DFT results

HSE gives a neutral Cu vacancy defect (next to 11 Cu and 1 Sb) in Cu8Sb (I4/mmm, no. 139) (27-atom cell) a density of states within about 0.4 eV of the Fermi level of 0.237 states/eV per atom.

HSE gives InGaAl2NP3 (Cm, no. 8) (remark: doubtful: it includes the strain energy of another functional's geometry) an energy of mixing from In2Al2NP3 and Ga2Al2NP3 in the P3m1 structure of -1.641 meV/atom.

HSE gives a neutral Y self-interstitial in SrCa2YPt (P4/mmm, no. 123) (30-atom cell, from the pure elements) (remark: doubtful: it includes the strain energy of another functional's geometry) a formation energy of 0.42 eV.

DFT-LDA gives the (100) surface of ScAlGe (Cmcm) (9.8 Å film) (remark: doubtful: it includes the strain energy of another functional's geometry) a surface energy of 1.49 J/m².

HSE predicts that a neutral Ca-on-Mg antisite (site 3 of 3) in CaMg5Sc4 (P4/mmm, no. 123) (40-atom cell, from the pure elements) (remark: doubtful: it includes the strain energy of another functional's geometry) has a formation energy of 1.24 eV.

r2SCAN+SOC gives a neutral Pt-on-Bi antisite in Sr6PtBi2 (P-62m, no. 189) (27-atom cell) a density of states within about 0.4 eV of the Fermi level of 0.553 states/eV per atom.

r2SCAN+SOC predicts that a (1 0 0) slab of MgNb2S4 (Pnnm, no. 58) (14.3 Å film) (remark: doubtful: it includes the strain energy of another functional's geometry) has a surface energy of 1.60 J/m².

HSE predicts that S substituting for Cl (12-fold site) in Ba2SrCl6 (P-62m, no. 189) (1 in 36) has a substitution energy of 3.26 eV.

AM05 gives a (0 1 0) slab of CaLaO4 (Cm, no. 8) (8.0 Å film) (remark: doubtful: it includes the strain energy of another functional's geometry) a surface energy of 0.79 J/m².

PBEsol+DMFT gives a slab model of the (010) surface of FeCo2B (about 10 Å thick) a largest lasting moment of a d shell in the paramagnet of 1.883 μB and a largest instantaneous moment of a d shell of 2.383 μB.

optB86b-vdW predicts that Ba2RhNi2 (R-3m, no. 166) has a density of states within about 0.2 eV of the Fermi level of 0.802 states/eV per atom.

PBEsol+D3(BJ) gives a (1 0 0) slab of Cs2HgClBr3 (Immm, no. 71) (13.6 Å film) (remark: doubtful: it includes the strain energy of another functional's geometry) a surface energy of 0.25 J/m².

GGA-PBEsol gives a neutral interstitial Cu atom in NaSrRhF6 (P312, no. 149) (27-atom cell) a net spin moment of the cell of 1 μB and a largest spin moment on one atom of 0.421 μB.

r²SCAN predicts that Cd substituting for Au in Zr2AuAl2 (C2/m, no. 12) (1 in 6) has a substitution energy of 1.38 eV.

PET-OMAD-S (machine-learned potential) predicts that a (0 0 1) slab of RhPt8Al2 (C2/m, no. 12) (5.9 Å film) has a surface energy of 1.91 J/m².

As measured, PbI2 (P-3m1) has a band gap of 2.3 eV. DFT-LDA predicts that 14H-lead iodide (P3m1, no. 156) has a computed band gap of 2.04 eV.

DFT-LDA predicts that CrPdAu2 (P4/mmm, no. 123) has a computed band gap of 0.00 eV.

HISS predicts that CaNb2Ru3 (P4/mmm, no. 123) has a density of states within about 0.4 eV of the Fermi level of 0.394 states/eV per atom.

r2SCAN+D3(BJ) predicts that the (100) surface of Pt4CuSn (C2/m) (6.6 Å film) has a density of states within about 0.2 eV of the Fermi level of 0.686 states/eV per atom.

GGA-PBEsol gives CdSn3Se4 (R-3m) an elastic constant C44 of 30.64 GPa, a Poisson's ratio (Hill average) of 0.316, a longitudinal speed of sound in a polycrystal of 3.802 km/s, a transverse speed of sound in a polycrystal of 1.971 km/s and an elastic Debye temperature of 223.6 K.

DFT-LDA predicts that a (1 1 0) slab of SnSiGe2 (Imm2, no. 44) (3.9 Å film, hydrogen-capped) has an electron affinity of 3.04 eV.

vdW-DF2 gives a neutral Ba vacancy defect in BaPtP2 (P2/m, no. 10) (32-atom cell) a density of states within about 0.4 eV of the Fermi level of 0.286 states/eV per atom.

DFT-LDA predicts that As substituting for Se (3-fold site) in KCuZrSe3 (Cmcm, no. 63) (1 in 18) (remark: doubtful: it includes the strain energy of another functional's geometry) has a substitution energy of 1.74 eV.

GGA-PBEsol predicts that the (010) surface of CrIrCo2 (Cmcm) (8.8 Å film) (remark: doubtful) has a work function of 5.09 eV.

PET-MAD-S 1.6 (machine-learned potential) predicts that Ba4Sr4Si3Ge (P-43m, no. 215) has a transverse speed of sound in a polycrystal of 1.978 km/s and an elastic Debye temperature of 192.4 K.

GGA-PBEsol gives a (1 1 0) slab of Rh2Sn (Pnma, no. 62) (10.0 Å film) a work function of 4.56 eV.

GGA-PBEsol predicts that Pd6AlCd (P4/mmm) (remark: doubtful: the cell and its end members may not have kept one structure) has an energy of mixing from Pd3Cd and Pd3Al in the Pm-3m structure of 8.279 meV/atom.

HSE predicts that AlIn4GaP4As2 (Cm, no. 8) has an energy of mixing from In5GaP4As2 and Al5GaP4As2 in the Cm structure of 17.36 meV/atom.

SCAN+rVV10 gives a neutral Te vacancy in Ba2AgCuTe2F2 (P-4m2) (32-atom cell, from the pure elements) (remark: doubtful: it includes the strain energy of another functional's geometry) a formation energy of 2.12 eV.

GGA-PBEsol gives P substituting for Si (site 2 of 5) in Ge6Si5C (Pm, no. 6) (1 in 10) a density of states within about 0.4 eV of the Fermi level of 0.153 states/eV per atom.

N12 predicts that a neutral Zr vacancy in Zr4Ru (I4/m) (25-atom cell, Ru-rich) (remark: doubtful: it includes the strain energy of another functional's geometry) has a formation energy of 2.63 eV.

r²SCAN predicts that a neutral Al vacancy defect in Ga2AlSb3 (P6_3mc, no. 186) (36-atom cell) has a mean outward shift of the defect site's first shell of neighbours of -0.281 Å and a largest shift of a host atom of 0.284 Å.